DFT results

[ωB97M-V/SMD//B3LYP-D4 with no outer waters] aqueous [In(C2H7NO)(OH)(H2O)3]²⁺, distorted octahedral, singlet, ligand bound by 1 alcohol OH and 1 amine N, protonated at coordinated alcohol O; ligand, in any protonation state: ethanolamine: Wiberg bond order from In to the ligand's amine N = 0.38, Wiberg bond order from In to the ligand's alcohol OH = 0.26, Wiberg bond order from In to hydroxide = 0.62, lowest Wiberg bond order from In to water = 0.27, highest Wiberg bond order from In to water = 0.29